First-principles data

Crystal & Symmetry & Functional & Remark & Hole mass (harmonic mean over directions) [m_e] \\
\hline
Na2TlPSe4 & I-42m & DFT-r2SCAN & doubtful & 1.611 \\